{"compound": "Fe11Ge12Mn9", "space_group": "Amm2, no. 38", "method": "r²SCAN", "density ρ [g/cm3]": 7.68, "E_hull (compound itself excluded from the hull) [meV atom⁻¹]": 50, "cohesive energy [eV per atom]": 4.06, "DOS at the Fermi level [per eV per atom]": 0.42}
{"compound": "CrLiO4Si", "space_group": "Cmcm, no. 63", "method": "r2SCAN+U", "calculated min. direct gap [eV]": 2.86}
{"compound": "AuCaCoPt4Sn(1 1 2) surface", "space_group": "P4/mmm, no. 123", "method": "r²SCAN", "remark": "on (112), O next to Ca and Pt, H to Pt", "r2SCAN dissociative adsorption energy of H2O (adjacent fragments) [eV]": -0.66}
{"compound": "FeH14Si15", "space_group": "P1, no. 1", "method": "r²SCAN", "density ρ [g/cm3]": 2.04, "E_hull (compound itself excluded from the hull) [meV atom⁻¹]": 122, "cohesive energy [eV per atom]": 3.49}
{"compound": "Ba6HfMg2MnMo2O18", "space_group": "Immm, no. 71", "method": "r2SCAN+U", "O₂ evolution overvoltage [V]": 0.43, "ΔG_O* − ΔG_OH* [eV]": 1.66, "Gibbs free energy of OH adsorption [eV]": 0.90, "abs(ΔG_O* − ΔG_OH* − 1.6 eV) [eV]": 0.06}
{"compound": "NaSrSiTe3", "space_group": "C2/m", "method": "HSE", "calculated Eg [eV]": 2.70}
{"compound": "InMg5Pt", "space_group": "P4/mmm, no. 123", "method": "r²SCAN", "shear elastic modulus [GPa]": 33, "elastic modulus (E) [GPa]": 83}
{"compound": "GaHo4S9Sb(1 1 1) surface", "space_group": "Aea2, no. 41", "method": "r²SCAN", "surface energy [J/m2]": 0.66}
{"compound": "LiO8Pa3", "space_group": "Pm-3m, no. 221", "method": "r²SCAN", "net magnetic moment μ [μ_B/atom]": 0.00}
{"compound": "CuGa3O5", "space_group": "C2/m, no. 12", "method": "r2SCAN+U+rVV10", "density ρ [g/cm3]": 6.04, "E_hull (compound itself excluded from the hull) [meV atom⁻¹]": 36}
{"compound": "CaNi2O3(O2)", "space_group": "Pmmn", "method": "r2SCAN+U", "net magnetic moment μ [μ_B/atom]": 0.00}
{"compound": "BiO5Ru", "space_group": "P1, no. 1", "method": "HSE", "calculated min. direct gap [eV]": 1.28, "calculated Eg^SOC [eV]": 1.09}
{"compound": "Ge3Mg2O8", "space_group": "P4332, no. 212", "system": "ion: Cu, by: interstitial, directions: 1", "method": "a learned potential (on structures that it relaxed and DFT didn't)", "MLFF-predicted migration energy Em of Cu_i along the easiest route [eV]": 2.73}
{"compound": "Al10CaNi8", "space_group": "P4/mmm, no. 123", "system": "spin polarisation off", "method": "r²SCAN", "cell volume per atom [A^3/atom]": 14.2}
{"compound": "F21H16In2KMgN4Zn6(-1 1 2) surface", "space_group": "P1, no. 1", "method": "r²SCAN", "surface energy [J/m2]": 0.43}
{"compound": "Ga2Zr(11-22) surface", "space_group": "P63/mmc, no. 194", "method": "r²SCAN", "electron work function [eV]": 4.06}